ZnInGaO4 (R3m, No. 160), Cr at the Zn position (Cr_Zn), ordered cell, q = +2, 2 unpaired spins, no phonon-electron scattering, n_def = 1e20 cm⁻³, 300 K, BTE-RTA by HSE06 (partly with r²SCAN force constants) + T-matrix and Boltzmann transport (remark: the same calculation in r2SCAN missed its lab check on dopants that give free carriers; the defect's scattering is probably a little low; leaves out scattering by the defect's spin or reorientation; the real, disordered material conducts heat much less well) => MFP below which phonons contribute 50% of the lattice thermal conductivity 190 nm